| Compound | Space group | System | Method | Average screening contribution to the Bi 4f7/2 shift [eV] |
|---|---|---|---|---|
| BiNa2Sn | P4/mmm | element: Bi | r²SCAN | -0.30 |